Calculated properties

When FeV3O8 (P-1) is calculated with r²SCAN+U, the mean Fe Bader volume is 7.6 Å3, the mean V Bader volume is 7.0 Å3 and the mean O Bader volume is 13.5 Å3.

When AgAlTe2 (I-42d) is calculated with r²SCAN+rVV10, the mean Ag Bader volume is 25.0 Å3, the mean Al Bader volume is 8.5 Å3 and the mean Te Bader volume is 43.8 Å3.

We ran r²SCAN+U on Ca2AlWO6 (P21/c) and found that its mean Ca Bader volume is 11.2 Å3, its mean Al Bader volume is 3.2 Å3, its mean W Bader volume is 9.4 Å3 and its mean O Bader volume is 12.5 Å3.

We ran r²SCAN on Sr2Cu3Ga (Fmmm) and found that its mean Sr Bader volume is 20.3 Å3, its mean Cu Bader volume is 23.7 Å3 and its mean Ga Bader volume is 27.3 Å3.

We ran r²SCAN on Sr6IrIn2 (P21/c) and found that its mean Sr Bader volume is 28.5 Å3, its mean Ir Bader volume is 45.9 Å3 and its mean In Bader volume is 75.6 Å3.

When C6H3ONCl4 (P-1) is calculated with r²SCAN+rVV10, the mean C Bader volume is 8.7 Å3, the mean H Bader volume is 5.0 Å3, the mean O Bader volume is 17.9 Å3, the mean N Bader volume is 12.8 Å3 and the mean Cl Bader volume is 29.5 Å3.

When Hf6Co5 (Immm) is calculated with r²SCAN, the mean Hf Bader volume is 15.2 Å3 and the mean Co Bader volume is 18.7 Å3.

When CaSc3Ga4 (P4/mmm) is calculated with r²SCAN, the mean Ca Bader volume is 13.2 Å3, the mean Sc Bader volume is 12.7 Å3 and the mean Ga Bader volume is 26.7 Å3.

When Ca5Ta4O15 (P-3c1) is calculated with r²SCAN, the mean Ca Bader volume is 12.2 Å3, the mean Ta Bader volume is 9.0 Å3 and the mean O Bader volume is 13.7 Å3.

We ran r²SCAN+rVV10 on La3SbTe2 (Immm) and found that its mean La Bader volume is 24.7 Å3, its mean Sb Bader volume is 44.3 Å3 and its mean Te Bader volume is 43.2 Å3.

When KHgIBr2 (P21/m) is calculated with r²SCAN+rVV10, the mean K Bader volume is 22.8 Å3, the mean Hg Bader volume is 25.3 Å3, the mean I Bader volume is 51.5 Å3 and the mean Br Bader volume is 38.9 Å3.

We ran r²SCAN on TiTa14Nb (Cmmm) and found that its mean Ti Bader volume is 11.2 Å3, its mean Ta Bader volume is 18.5 Å3 and its mean Nb Bader volume is 17.4 Å3.

We ran r²SCAN on Ti4CuGaC2 (P-6m2) and found that its mean Ti Bader volume is 9.7 Å3, its mean Cu Bader volume is 19.9 Å3, its mean Ga Bader volume is 21.7 Å3 and its mean C Bader volume is 12.8 Å3.

We ran r²SCAN on ScNiRh4In2 (P4/mmm) and found that its mean Sc Bader volume is 9.7 Å3, its mean Ni Bader volume is 11.7 Å3, its mean Rh Bader volume is 18.1 Å3 and its mean In Bader volume is 14.8 Å3.

We ran r²SCAN on ErScS3 (Pnma) and found that its mean Er Bader volume is 15.1 Å3, its mean Sc Bader volume is 9.8 Å3 and its mean S Bader volume is 26.6 Å3.

When La8AuSn2 (C2/m) is calculated with r²SCAN, the mean La Bader volume is 30.7 Å3, the mean Au Bader volume is 37.5 Å3 and the mean Sn Bader volume is 41.5 Å3.

When NaMgScF6 (P-31c) is calculated with r²SCAN, the mean Na Bader volume is 8.5 Å3, the mean Mg Bader volume is 4.5 Å3, the mean Sc Bader volume is 8.2 Å3 and the mean F Bader volume is 16.0 Å3.

We ran r²SCAN on LiCe2HfS5 (Cmc21) and found that its mean Li Bader volume is 3.2 Å3, its mean Ce Bader volume is 20.1 Å3, its mean Hf Bader volume is 13.1 Å3 and its mean S Bader volume is 26.4 Å3.

We ran r²SCAN on Pd8AuSe2 (Cm) and found that its mean Pd Bader volume is 15.8 Å3, its mean Au Bader volume is 19.2 Å3 and its mean Se Bader volume is 15.6 Å3.

When Ni2Pt5Ge (Pbam) is calculated with r²SCAN, the mean Ni Bader volume is 9.9 Å3, the mean Pt Bader volume is 16.6 Å3 and the mean Ge Bader volume is 11.0 Å3.

When Na2Mo3Te3O16 (C2) is calculated with r²SCAN, the mean Na Bader volume is 9.1 Å3, the mean Mo Bader volume is 9.0 Å3, the mean Te Bader volume is 17.2 Å3 and the mean O Bader volume is 15.0 Å3.

When TlHF3 (C2/c) is calculated with r²SCAN, the mean Tl Bader volume is 21.9 Å3, the mean H Bader volume is 0.8 Å3 and the mean F Bader volume is 14.4 Å3.

We ran r²SCAN+rVV10 on PtTeCl (P42/mmc) and found that its mean Pt Bader volume is 19.5 Å3, its mean Te Bader volume is 27.4 Å3 and its mean Cl Bader volume is 30.0 Å3.

We ran r²SCAN+rVV10 on Rb2LaBiTe4 (P2/m) and found that its mean Rb Bader volume is 30.2 Å3, its mean La Bader volume is 23.8 Å3, its mean Bi Bader volume is 27.2 Å3 and its mean Te Bader volume is 51.0 Å3.